formula, system, functional, remark, "log10 relative uptake rate (Cl-terminated Si vs. SiO₂, 150 °C, lower limit)", "log10 relative uptake rate (Cl-terminated Si vs. SiO₂, 250 °C, lower limit)", "log10 relative uptake rate (Cl-terminated Si vs. SiO₂, 350 °C, lower limit)", upper bound on log₁₀[r_uptake(Cl-terminated Si)/r_uptake(SiO₂)] at T = 150 °C, upper bound on log₁₀[r_uptake(Cl-terminated Si)/r_uptake(SiO₂)] at T = 250 °C, upper bound on log₁₀[r_uptake(Cl-terminated Si)/r_uptake(SiO₂)] at T = 350 °C
"Si(100)-(2×1), with one Cl on each dimer atom versus amorphous SiO2 with 4.1 OH per nm²", "initial uptake of bis(cyclopentadienyl)ruthenium with no inhibitor, precursor at 10 Pa", transition-state theory on HSE06-D3(BJ)//r²SCAN+rVV10 (no better than guessing on published processes), "r2SCAN+rVV10 missed its lab check on sticking probabilities; first steps on ideal surfaces, not a film's selectivity; one patch of a glass that a learned potential made; the limits are for a further step that takes 1 s or no time; the slab has a lower form; this approach missed its lab check on selectivity; uptake on Cl-terminated Si may be too high", -34.7, -30.6, -26.5, -24.5, -20.9, -18.3